Calculated properties

* Sc1 Sn1 Te1 (P4/nmm, no. 129), Ti_{Sc}, 1-in-8 replacement: HSE06 hybrid DFT density of states within about 0.4 eV of the Fermi level 0.328 states/eV per atom
* Co4 Cu2 Ni1 (C2/m, no. 12): DFT (PBEsol) volume 10.7 Å³ per atom
* Ge6 In1 Te8 (R-3, no. 148): r2SCAN+rVV10 formation energy -0.03 eV per atom
* Ag2 Cu2 O6 Te1 (C2/m, no. 12), (010) surface, 13.2 Å slab: HSEsol (remark: not the ground state) largest spin moment on one atom 0.741 μB